First-principles data

formula	space group	method	result
Au4 Pd1 Sc1	C2/m	DFT (r2SCAN)	volume 17.2 A^3/atom
N3 Ta2 W1	P-62c	DFT-LDA	formation energy per atom -1.15 eV per atom
SbGaO2S	P4mm	SCAN	calculated lowest direct bandgap 2.657 eV
Cs1 F6 Sc1 Zn1	P312	DFT-LDA	volume 17.5 A^3/atom